Calculated properties

| Crystal | Symmetry | Case | Method | Remark | E_f [eV] |
|---|---|---|---|---|---|
| Heusler Co2MnGa | #225 | neutral Ga_{Co}, 32-atom cell, from the pure elements | PET-OMat-S (machine-learned potential) | - | 0.76 |
| monoclinic TiNbAl6 | #12 | neutral H_{i}, 24-atom cell, from the pure elements | PET-OMat-S (machine-learned potential) | - | 0.32 |
| rhombohedral TiNiSi4 | #166 | neutral V_{Si} (10-fold site), 24-atom cell, from the pure elements | PBEsol | - | 1.45 |
| galena (PbS) | #225 | neutral V_{Pb}, 32-atom cell, Pb-rich | PBEsol | - | 2.40 |
| MgZnO2 | P-4m2 | neutral Zn vacancy, 32-atom cell, from the pure elements | PBE | - | 5.79 |
| trigonal ordered Ga0.5Al0.5P | #156 | neutral P_{Al}, 36-atom cell, from the pure elements | r2SCAN | doubtful: it includes the strain energy of another functional's geometry | 3.46 |
| cubic NaPd3O4 | #223 | neutral Pd_{Na}, 32-atom cell, from the pure elements | PBE | - | 4.14 |
| rhombohedral BiRuO3 | #161 | neutral V_{Ru}, 30-atom cell, from the pure elements | PBE | doubtful: it includes the strain energy of another functional's geometry | -0.36 |
| hexagonal TiSiC2 | #186 | neutral V_{C} (next to 3 Si and 1 Ti), 32-atom cell, from the pure elements | LDA | doubtful: it includes the strain energy of another functional's geometry | 1.97 |
| hexagonal WTiSe2Te2 | #187 | neutral W_{Ti}, 24-atom cell, from the pure elements | rev-vdW-DF2 | - | 1.86 |
| Nb2C | P-3m1 | neutral Nb vacancy, under -1% of biaxial strain in the (0001) plane, 27-atom cell, Nb-rich | PBEsol | - | 5.00 |
| monoclinic ordered Mg0.4Cd0.6Te | #8 | neutral V_{Te} (site 2 of 5), 30-atom cell, from the pure elements | PBE+D3(BJ) | doubtful: it includes the strain energy of another functional's geometry | 3.20 |
| orthorhombic ordered Sc0.75Al0.25N | #47 | neutral Al_{Sc} (site 2 of 2), under +0.75% of biaxial strain in the (100) plane ({110} on the underlying cubic axes), 32-atom cell, from the pure elements | PET-OMAD-S (machine-learned potential) | - | 2.30 |
| orthorhombic YSc6InN8 | #65 | neutral V_{N} (next to 2 In and 4 Sc), 32-atom cell, from the pure elements | r2SCAN | doubtful: it includes the strain energy of another functional's geometry | 2.86 |
| W2Ge3 | I4/mmm | neutral Ge-on-W antisite, 25-atom cell, Ge-rich | SCAN | doubtful: it includes the strain energy of another functional's geometry | 2.37 |
| cubic BaPbNb2O6 | #225 | neutral Ba_{i}, 30-atom cell, from the pure elements | r2SCAN | doubtful: it includes the strain energy of another functional's geometry | 7.49 |
| rhombohedral LuScNi2Sb2 | #160 | neutral V_{Lu}, 24-atom cell, from the pure elements | PBE | doubtful: it includes the strain energy of another functional's geometry | 3.46 |
| fluorite-type PtAl2 | Fm-3m | neutral Pt interstitial, 48-atom cell, Al-rich | MACE-MPA-0 (machine-learned potential) | - | 1.24 |
| Ti5Al2C3 MAX phase | - | neutral O_{i}, 40-atom cell, from the pure elements | r2SCAN | doubtful: it includes the strain energy of another functional's geometry | -3.85 |
| Cd3Zn3SSe5 | P3m1 | neutral S-on-Se antisite (site 2 of 5), 36-atom cell, from the pure elements | PET-OMAD-S (machine-learned potential) | - | -0.26 |
| trigonal InAl2Sb3 | #156 | neutral V_{Sb} (next to 4 Al), 24-atom cell, from the pure elements | PBE | - | 3.19 |
| cubic Ga4AsN3 | #215 | neutral V_{N}, 32-atom cell, from the pure elements | PBEsol | - | 0.46 |
| Y3ScIn2N6 | Pmmm | neutral N interstitial, 24-atom cell, from the pure elements | r2SCAN | - | 1.48 |
| rhombohedral CdBe3SSe3 | #160 | neutral V_{Cd}, 32-atom cell, from the pure elements | PBEsol | - | 2.71 |